Calculated properties

Crystal; Symmetry; Case; Method; Remark; Result
hexagonal carborundum; P6₃mc; vanadium occupying the silicon site at a triple Shockley fault with (5,3) stacking on the (0001) plane, 4H polytype, Zhdanov symbol read towards the Si-terminated face, charge state q = +1; r2SCAN (VASP); -; "QTAIM charge of V in the site adjacent to the fault plane 1.7 e; d_min(V–C) at the site closest to the fault plane 1.920 Å; off-center displacement of V at the site closest to the fault plane 0.00 Å; QTAIM charge of V at a site remote from the fault 1.7 e; distance from V to its nearest C neighbor in the bulk-like region far from the fault 1.923 Å; off-center displacement of V far from the fault 0.04 Å"
V interstitial in a-SiO₂; -; in the 0 charge state, mean over the most stable site of each cell; r²SCAN; a learned potential made the glass; "V Bader charge 1.39 e; net spin moment 3 Bohr magnetons"
cubic copper; Fm3̄m; substitutional V on the Cu site at the maximum of the generalized stacking fault energy (GSFE) curve for 1/6[112̄] slip on the (111) plane; r²SCAN; -; "QTAIM charge of V in the site adjacent to the fault plane 1.01 e; nearest-neighbour distance of V at the site closest to the fault plane 2.509 Å; QTAIM charge of V at a site remote from the fault 1.01 e; dNN(V) far from the fault 2.557 Å; V_rel (far from the fault) 3.8 Å^3"
one V atom on free-standing monolayer 1H-TaS2 with two S vacancies, one in each face and as close as they can be; -; where it lands; rev-vdW-DF2; -; "V Bader charge 0.71 e; Hirshfeld magnetic moment of V 1.19 Bohr magnetons; net spin moment 1.74 Bohr magnetons; shortest V–S distance d_min 2.30 Å; shortest V–Ta distance d_min 2.59 Å"
one V atom on free-standing graphene with a Stone-Wales defect; -; where it lands; r2SCAN+rVV10; -; "V Bader charge 1.05 e; Hirshfeld magnetic moment of V 2.75 Bohr magnetons; net spin moment 3 Bohr magnetons; shortest V–C distance d_min 2.02 Å"
Ru; Fm-3m; V on Ru's site at the intrinsic stacking fault on (111); r²SCAN; -; "QTAIM charge of V in the site adjacent to the fault plane 1.17 e; nearest-neighbour distance of V at the site closest to the fault plane 2.589 Å; QTAIM charge of V at a site remote from the fault 1.16 e; dNN(V) far from the fault 2.67 Å; V_rel (far from the fault) -0.3 Å^3"
cubic titanium(III) nitride; Fm3̄m; V dopant at an Ti lattice site, cation-plane coherent TB on (111),; r²SCAN; -; "QTAIM charge of V in the site adjacent to the fault plane 1.44 e; nearest-neighbour distance of V at the site closest to the fault plane 2.143 Å; QTAIM charge of V at a site remote from the fault 1.57 e; dNN(V) far from the fault 2.118 Å; V_rel (far from the fault) -0.8 Å^3"
isolated V atom on a suspended pristine 1T-HfSe₂ monolayer; -; at its adsorption site; r2SCAN+rVV10; -; "V Bader charge 1.13 e; shortest V–Se distance d_min 2.39 Å; shortest V–Hf distance d_min 3.23 Å"